When the conversion of surface-bound WOF4 and SiH3 into surface-bound WOF3 and SiH3F on W(110) is calculated with RPBE//rev-vdW-DF2 (remark: this method puts whole depositions too far uphill), the reaction energy with each species adsorbed separately is -1.21 eV. When the formation of cyclo[CH2CHCHCHCHCH]* and H* from 1,3-cyclohexadiene adsorbed on Ir(111) (chd: 1,3-cyclohexadiene) is calculated with RPBE//rev-vdW-DF2 (remark: not checked against measurements), the reaction energy with each species adsorbed separately is -0.35 eV. When the reaction O-WF5* + H → O-WF4* + HF (ligand's removal by a hydrogen atom; following O-H* + WF6 → O-WF5* + HF; the grafted W is bonded to one O of the surface) on OH-terminated α-cristobalite SiO2(101) with 4.9 OH nm⁻² as single silanols (lateral cell size 1.63 nm²) is calculated with HSE06-D3(BJ)//r2SCAN+rVV10 (remark: not checked against measurements), the net energy change from isolated reactants to isolated products is -1.28 eV, the reaction energy ΔE at the best site sampled, with reactants and products at infinite separation is -1.41 eV, the E(adsorbed products before desorption) − E(separated reactants) is -1.34 eV and the ΔE for desorption of the volatile product is 0.06 eV. When Ni(C2H4)Cl* → NiCl* + C2H4* on Al/Ni-terminated NiAl(110) is calculated with RPBE//rev-vdW-DF2 (remark: this method puts whole depositions too far uphill), the reaction energy with each species adsorbed separately is 0.82 eV. We ran RPBE//r2SCAN+rVV10 on the reaction SiH4 → SiH3* + H* (dissociative adsorption) on bare Ru(0001) (1.01 nm² cell) (remark: not checked against measurements; other bonds change too) and found that its reaction energy relative to the separated reactants is -2.17 eV. We ran rev-vdW-DF2 on the transfer of one oxygen atom from adsorbed RhO(acac) to the Rh(211) surface to leave adsorbed Rh(acac) (acac: acetylacetonate) (remark: this method puts whole depositions too far uphill) and found that its reaction energy with each species adsorbed separately is -0.03 eV. When the reaction [C2H5O]* + Ru(EtCp)2 → EtCp* + [C2H5O]Ru(EtCp) (Ru(EtCp)2 = bis(ethylcyclopentadienyl)ruthenium) at a full inhibitor layer of ethanol (bound by EtOH + OH* → C2H5O* + H2O; 4.7 per nm²) on amorphous Ta2O5 surface with an OH density of 4.7 nm⁻² (slab cell with a surface area of 1.27 nm²) is calculated with ωB97M-V//r2SCAN+rVV10 (remark: not checked against measurements; one patch of a glass that a learned potential made; the separated products may be too high; the slab has a lower form), the E(separated products) − E(separated reactants) is 2.67 eV. We ran r2SCAN+rVV10//rev-vdW-DF2 on the step in which adsorbed Al(CH3)2ClF and adsorbed IrF5 react to give adsorbed Ir(CH3)F5 and adsorbed Al(CH3)ClF on Al/Ir-terminated IrAl(110) (remark: this method puts whole depositions too far uphill) and found that its reaction energy with each species adsorbed separately is 0.57 eV. When the surface reaction TiI4* + SiH3* ⟶ TiI3* + SiH3I* on the Si-terminated C54-TiSi2(111) slab is calculated with RPBE//rev-vdW-DF2 (remark: this method puts whole depositions too far uphill; a pose with a barely broken bond is lower), the reaction energy with each species adsorbed separately is -0.14 eV. We ran rev-vdW-DF2 on the decomposition of surface-bound Zn(C2H5)2F to surface-bound Zn(C2H5)2 and fluorine adatom on Mo(110) (remark: this method puts whole depositions too far uphill; a bond is so stretched that an adsorbate may be little more than its pieces) and found that its reaction energy with each species adsorbed separately is -0.21 eV. When the reaction Si (second layer) + Ge (top layer) → Si (top layer) + Ge (second layer) (direct exchange between the top two layers; the two bonded atoms swap places directly, with no adatom or vacancy to help) on bare Ge(001)-2×1 surface (lateral cell area of 2.56 nm²) is calculated with RPBE//r2SCAN+rVV10 (remark: not checked against measurements), the ΔrE is 0.35 eV and the reaction energy into the product at the optimal site identified is 0.21 eV. When cleavage of oxygen from surface-bound MoO2Cl2, with MoOCl2 and O both staying adsorbed, on tetragonal MoSi2(112) terminated by silicon is calculated with rev-vdW-DF2 (remark: this method puts whole depositions too far uphill), the reaction energy with each species adsorbed separately is -0.43 eV. When CH3C(C)OH* dissociation to CH3C(C)O* + H* over the Ru/Si-terminated CsCl-type RuSi(110) slab is calculated with rev-vdW-DF2 (remark: not checked against measurements), the reaction energy with each species adsorbed separately is -0.02 eV. We ran r2SCAN+rVV10//rev-vdW-DF2 on the reaction Ta(CH2)* → Ta* + CH2* on Al-terminated Al3Ta(110) (remark: this method puts whole depositions too far uphill) and found that its reaction energy with each species adsorbed separately is 0.83 eV. We ran r2SCAN+rVV10//rev-vdW-DF2 on the reaction NbCp(CO)* → Nb(CO)* + (Cp)* on Si-terminated NbSi2(10-12) (remark: this method puts whole depositions too far uphill; the surface itself rearranges) and found that its reaction energy with each species adsorbed separately is 1.43 eV. We ran rev-vdW-DF2 on the reaction Al(CH3CH(CH2)CH3)* + H* → Al* + CH3CH(CH3)CH3* on Al-terminated θ-CuAl2(001) (remark: this method puts whole depositions too far uphill) and found that its reaction energy with each species adsorbed separately is -0.51 eV. When the decomposition CH3NH* → CH2NH* + H* over MnP-structured RhSi (011), Si termination, axes b < a < c is calculated with r2SCAN+rVV10//rev-vdW-DF2 (remark: not checked against measurements), the reaction energy with each species adsorbed separately is 0.64 eV. When H2(a) → 2 H(a), CoSi2(110), Co/Si termination is calculated with r2SCAN+rVV10//rev-vdW-DF2 (remark: not checked against measurements), the reaction energy with each species adsorbed separately is -0.29 eV. We ran r2SCAN+rVV10 on the reaction BuSH → C4H9S* + H* (by C-H scission; BuSH = butanethiol) on TiC (100), bare (slab cell with a surface area of 1.21 nm²) (remark: not checked against measurements) and found that its ΔEr for forming the adsorbed products from the non-interacting reactants is 0.04 eV. We ran rev-vdW-DF2//r2SCAN+rVV10 on the reaction In(CH3)3(g) + H* → In(CH3)2* + CH4(g) (exchange with a surface group; the molecule's C atom bonds to the surface group's H atom, and the rest of the molecule stays on the surface) at a surface Ga atom on H-covered GaN(0001) (H on three top atoms in four, 1.05 nm² cell) (remark: not checked against measurements; other bonds change too; the product isn't quite the equation's) and found that its E(separated products) − E(separated reactants) is -0.13 eV, its energy of reaction from isolated reactants to adsorbed products, before any product desorbs is -0.26 eV and its energy cost of desorbing the gaseous product from the surface is 0.13 eV. We ran HSE06-D3(BJ)//r2SCAN+rVV10 with a ωB97M-V cluster correction on the reaction Si-H* + Ru(EtCp)2 → Si-Ru(EtCp)* + EtCpH (Ru(EtCp)2 = bis(ethylcyclopentadienyl)ruthenium) on 4H-SiC(0001), with one H on each top Si atom (0.98 nm² cell) (remark: not checked against measurements; on the hexagonally stacked one of this polytype's two terraces; the gaseous product is hardly bound there) and found that its ΔEr for forming the adsorbed products from the non-interacting reactants is 3.09 eV. When the reaction Hf(N(CH3)2)3N* → Hf(N(CH3)2)3* + N* on Hf/N-terminated HfN(100) is calculated with optB88-vdW//rev-vdW-DF2 (remark: this method puts whole depositions too far uphill; the program warned about an electronic state), the reaction energy with each species adsorbed separately is 2.62 eV. We ran optB88-vdW//rev-vdW-DF2 on the reaction AlH(Cp)* → AlH* + (Cp)* on Al/Rh-terminated RhAl(110) (remark: this method puts whole depositions too far uphill) and found that its reaction energy with each species adsorbed separately is 0.00 eV. We ran HSE06-D3(BJ)//r2SCAN+rVV10 on the reaction BuCCH → C6H10* (in which the surface's Si-N bond parts; BuCCH = 1-hexyne) on a-Si3N4 with 4.3 NH2/nm² and 4.3 NH/nm² (slab cell with a surface area of 1.16 nm²) (remark: not checked against measurements; its edge-sharing tetrahedra may be unusually reactive; one patch of a glass that a learned potential made; the slab has a lower form) and found that its ΔEr for forming the adsorbed products from the non-interacting reactants is -1.86 eV.